Simulation summary

Ti<sub>3</sub>Se (Cmcm, #63), (010) facet, 4.7 Å slab
functional: DFT (r2SCAN)
electronic density of states near the Fermi level (within about 0.2 eV): 0.922 states/eV per atom

GaIr<sub>2</sub>YCa (Imm2, #44), (010) facet, 8.6 Å slab
functional: hybrid DFT (HSE06)
remark: doubtful
electronic density of states near the Fermi level (within about 0.2 eV): 0.311 states/eV per atom

FeRhPd (P4/nmm), (100) surface, 5.4 Å film
functional: DFT (r2SCAN)
electronic density of states near the Fermi level (within about 0.2 eV): 0.701 states/eV per atom
spin polarisation in the vicinity of the Fermi level: -19.90 %
largest single-site spin moment (m<sub>max</sub>): 3.263 μ_B

PdS (P63/mmc), (11-20) surface, 7.2 Å film
functional: BLYP
electronic density of states near the Fermi level (within about 0.2 eV): 0.565 states/eV per atom

MoSi2-type PdTi<sub>2</sub>, (101) facet, 5.9 Å slab
functional: hybrid DFT (HSE06)
electronic density of states near the Fermi level (within about 0.2 eV): 0.828 states/eV per atom

PdRhScMg, (110) thin film, ~11 Å thick, outermost Mg replaced by Ag
functional: DFT (r2SCAN)
electronic density of states near the Fermi level (within about 0.2 eV): 0.385 states/eV per atom

GaIr<sub>2</sub>Ca<sub>2</sub> (Immm, #71), (100) facet, 6.0 Å slab
functional: DFT (LDA)
remark: doubtful
electronic density of states near the Fermi level (within about 0.2 eV): 0.774 states/eV per atom

In<sub>4</sub>ZrSc<sub>5</sub> (P4/mmm, #123)
functional: hybrid DFT (HSE06)
electronic density of states near the Fermi level (within about 0.2 eV): 0.606 states/eV per atom